Calculated properties

AlTa2C MAX phase (P63/mmc, No. 194), (10-10) face, Ta2Al-terminated, with Ta2Al beneath and, on the other side, terminated by 2 C, with Ta2Al beneath by r2SCAN → surface energy γ̄ (mean of top and bottom surfaces) 3.01 J/m², isotropic part of the mean tensile surface stress 1.7 N/m
La3SiN4F (Pnma, No. 62), (100) face, NF-terminated, with 2 La beneath, from the bulk band edges by r2SCAN → VBM depth below vacuum 4.10 eV